B interstitial located at the Sigma 5 (310)[001] symmetric tilt boundary in fluorite CoSi2, most stable interstitial segregation site, A = 0.89 nm² per solute atom | r2SCAN meta-GGA (remark: not checked against measurements) | segregation energy relative to an interstitial site in bulk CoSi2 (negative = favourable) -2.69 eV